Computed values

| crystal | case | method | remark | result |
|---|---|---|---|---|
| surface reaction BH3_ads → BH2_ads + H_ads on Mo(110) with 7.1 × 10¹⁴ cm⁻² of preadsorbed F | 1.12 nm² cell | harmonic transition-state theory on RPBE//rev-vdW-DF2 | the layer rearranges into a higher form than its reference, and a lower one may exist | log10 of the forward rate constant in s⁻¹ (200 °C) 9.8; log10 of the forward rate constant in s⁻¹ (300 °C) 10.5; log10 of the forward rate constant in s⁻¹ (400 °C) 11.0; log10 of the backward rate constant in s⁻¹ (300 °C, per site at unit coverages) 10.0 |
| decomposition of surface-bound CNH to surface-bound CN and hydrogen adatom on Rh(111) | - | harmonic transition-state theory on rev-vdW-DF2 | this method missed its lab check on barriers | log10 of the forward rate constant in s⁻¹ (200 °C) 3.4; log10 of the forward rate constant in s⁻¹ (300 °C) 5.1; log10 of the forward rate constant in s⁻¹ (400 °C) 6.3; log10 of the backward rate constant in s⁻¹ (300 °C, per site at unit coverages) 6.6 |
| reaction RuF2* + H* → RuF* + HF* on the Ru(0001) surface | - | harmonic transition-state theory on RPBE//rev-vdW-DF2 | a lower path, on which other bonds change too, may exist | log10 of the forward rate constant in s⁻¹ (200 °C, per site at unit coverages) 3.0; log10 of the forward rate constant in s⁻¹ (300 °C, per site at unit coverages) 5.0; log10 of the forward rate constant in s⁻¹ (400 °C, per site at unit coverages) 6.3 |
| reaction Ir(EtCp)* → Ir* + (EtCp)* on Ir(111) | - | harmonic transition-state theory on rev-vdW-DF2 | this method missed its lab check on barriers; the saddle has no imaginary mode on a rigid slab; DFT didn't follow the whole path | log10 of the forward rate constant in s⁻¹ (200 °C) -6.4; log10 of the forward rate constant in s⁻¹ (300 °C) -3.4; log10 of the forward rate constant in s⁻¹ (400 °C) -1.2; log10 of the backward rate constant in s⁻¹ (300 °C, per site at unit coverages) 3.7 |
| CCCC_ad → 2 C2_ad on Al/Ir-terminated IrAl(110) | - | harmonic transition-state theory on rev-vdW-DF2 | this method missed its lab check on barriers | log10 of the forward rate constant in s⁻¹ (200 °C) -1.7; log10 of the forward rate constant in s⁻¹ (300 °C) 0.9; log10 of the forward rate constant in s⁻¹ (400 °C) 2.7; log10 of the backward rate constant in s⁻¹ (300 °C, per site at unit coverages) -4.5 |